First-principles data

Q: What does GGA-PBE give for YSc2AlN4 in P4/mmm?
A: The formation energy is -1.5 eV/atom.

Task: estimate the PBE+D2 result for orthorhombic Pd5Fe3 in Pmm2.
Answer: magnetization M 1.3 μ_B/atom

Experimentally, AgBr (phase not stated) at ambient pressure has a smallest direct gap of 4.44 eV (4.2 K, exciton peak plus binding energy, optical absorption).
Q: What does HSE06@PBE give for rock-salt silver monobromide (at 3 GPa)?
A: The calculated smallest direct gap is 3.817 eV.

Q: What does PBE+U give for orthorhombic Pb2SbVO6 in Amm2?
A: The magnetization M is 0.2 μ_B/atom.